{"compound": "chlorine substituting for copper at the metastable Σ5 (310)[001] symmetric tilt GB in θ-CuAl₂", "system": "one solute atom per 0.91 nm²", "method": "DFT-PBEsol", "remark": "not checked against measurements; a lower structure may exist; the solute relaxes over 1 Å off that site", "energy of the solute at its most stable segregation site minus that on a substitutional site in bulk CuAl₂ [eV]": -1.74}